Nb₄Fe₄Si₇ (#139) by r²SCAN => largest spin moment within a sphere 1.62 μB, mean spin splitting in the top 1 eV of filled states 0.044 eV, mean spin splitting in the bottom 1 eV of empty states 0.050 eV, largest spin polarisation of a current 12 %, best other order less best altermagnet 2.7 meV per magnetic atom
C₁₃H₇Cl₃O₃ (#2) by r²SCAN+rVV10 => elastic constant (C24) 1.9 GPa, elastic constant (C25) -1.8 GPa, elastic constant (C26) 0.0 GPa, elastic constant (C34) 12.4 GPa, elastic constant (C35) 1.3 GPa, elastic constant (C36) -0.8 GPa